Calculated properties

compound; symmetry; method; refractive index n (λ → ∞); ion-clamped dielectric constant; n at 589 nm; long-wavelength Δn; birefringence at 589 nm; direct-transition absorption onset at α = 1 × 10⁴ cm⁻¹ [eV]
Cs3Mn2O4; P21/c; r2SCAN+U shifted to the HSE06 gap; 1.86; 3.45; 1.91; 0.099; 0.120; 3.20